First-principles data

Task: estimate the r2SCAN meta-GGA result for BaMgPt₂Al (I-4m2).
Answer: shortest Mg–Pt bond length 2.61 Å, shortest Pt–Al bond length 2.61 Å and shortest Ba–Pt bond length 3.38 Å

Q: What does r²SCAN+U give for SrCuCr₂O₈ (P-1)?
A: The shortest Cr–O bond length is 1.62 Å, the shortest Cu–O bond length is 1.96 Å and the shortest Sr–O bond length is 2.74 Å.

Task: estimate the r²SCAN+rVV10 result for C₁₄H₁₄BrNO₅ (P2₁).
Answer: shortest H–O bond length 0.97 Å, shortest C–H bond length 1.08 Å, shortest C–O bond length 1.21 Å, shortest O–N bond length 1.22 Å, C–C nearest-neighbor distance 1.38 Å and shortest C–Br bond length 1.90 Å

Task: estimate the r2SCAN meta-GGA result for Hf₂WNi (P4/mmm).
Answer: shortest Hf–Ni bond length 2.80 Å and shortest Hf–W bond length 2.83 Å

Task: estimate the r2SCAN meta-GGA result for Ca₃Pd₂Pt₇ (R-3m).
Answer: Pt–Pt nearest-neighbor distance 2.66 Å, shortest Pd–Pt bond length 2.70 Å, shortest Ca–Pt bond length 3.06 Å and shortest Ca–Pd bond length 3.10 Å

Q: What does r²SCAN+rVV10 give for Na3Ce3InS8 (R-3m)?
A: The shortest In–S bond length is 2.68 Å, the shortest Ce–S bond length is 2.80 Å and the shortest Na–S bond length is 2.90 Å.

Task: estimate the r²SCAN+rVV10 result for Rb₂Hg₃Se₄ (Ibam).
Answer: shortest Hg–Se bond length 2.48 Å and shortest Rb–Se bond length 3.49 Å

Q: What does r2SCAN meta-GGA give for PdPtZnGa (F-43m)?
A: The shortest Pd–Ga bond length is 2.65 Å, the shortest Pd–Zn bond length is 2.65 Å and the shortest Pt–Zn bond length is 2.65 Å.

Task: estimate the r2SCAN meta-GGA result for GdMoC2 (Pnma).
Answer: shortest Mo–C bond length 2.06 Å and shortest Gd–C bond length 2.47 Å

Task: estimate the r²SCAN+rVV10 result for In₂BiTe (Cmcm).
Answer: shortest In–Te bond length 2.88 Å and shortest In–Bi bond length 2.97 Å

Q: What does r²SCAN+rVV10 give for CoVTe2 (Cmce)?
A: The Co–Co nearest-neighbor distance is 2.41 Å, the shortest Co–Te bond length is 2.50 Å and the shortest Co–V bond length is 2.58 Å.

Task: estimate the r2SCAN meta-GGA result for Zr₂Mn₃Si₄ (P2₁/c).
Answer: shortest Mn–Si bond length 2.41 Å, Si–Si nearest-neighbor distance 2.43 Å and shortest Zr–Si bond length 2.68 Å

Q: What does r²SCAN+rVV10 give for 1T'-WTe2 (P21/m)?
A: The shortest W–Te bond length is 2.71 Å.

Q: What does r2SCAN meta-GGA give for Ho₃Cu₄Si₄ (Immm)?
A: The Si–Si nearest-neighbor distance is 2.40 Å, the shortest Cu–Si bond length is 2.43 Å, the shortest Ho–Si bond length is 2.90 Å and the shortest Ho–Cu bond length is 2.92 Å.

Task: estimate the r2SCAN meta-GGA result for SrAlF₅ (P2₁2₁2₁).
Answer: shortest Al–F bond length 1.77 Å and shortest Sr–F bond length 2.44 Å

Q: What does r2SCAN meta-GGA give for Hf₂Bi (C2/m)?
A: The shortest Hf–Bi bond length is 3.02 Å and the Hf–Hf nearest-neighbor distance is 3.04 Å.

Q: What does r²SCAN+U give for Am5V2O12 (C2/m)?
A: The shortest V–O bond length is 1.88 Å and the shortest Am–O bond length is 2.29 Å.

Task: estimate the r²SCAN+rVV10 result for Fr₅O₆At (C2/m).
Answer: shortest O–At bond length 2.02 Å and shortest Fr–O bond length 2.96 Å

Task: estimate the r²SCAN+rVV10 result for Cs₂OsS₄ (P2₁/m).
Answer: shortest Os–S bond length 2.16 Å and shortest Cs–S bond length 3.43 Å

Task: estimate the r2SCAN meta-GGA result for Sc₆Zn₅Al (Cmmm).
Answer: shortest Sc–Zn bond length 2.85 Å and shortest Sc–Al bond length 2.91 Å

Q: What does r²SCAN+U give for Ag₂ZnFeF₇ (Imma)?
A: The shortest Fe–F bond length is 1.92 Å, the shortest Zn–F bond length is 2.00 Å and the shortest Ag–F bond length is 2.29 Å.

Q: What does r2SCAN meta-GGA give for BaIrGe₂ (Cmcm)?
A: The shortest Ir–Ge bond length is 2.55 Å and the shortest Ba–Ge bond length is 3.33 Å.

Task: estimate the r²SCAN+rVV10 result for C₁₅H₂₀O₄S (P-1).
Answer: shortest H–O bond length 0.97 Å, shortest C–H bond length 1.08 Å, C–C nearest-neighbor distance 1.39 Å, shortest C–O bond length 1.42 Å and shortest O–S bond length 1.45 Å

Q: What does r²SCAN+U+rVV10 give for ZnNi₂O₃(O₂) (Pmmn)?
A: The O–O nearest-neighbor distance is 1.32 Å, the shortest Zn–O bond length is 1.92 Å and the shortest Ni–O bond length is 1.93 Å.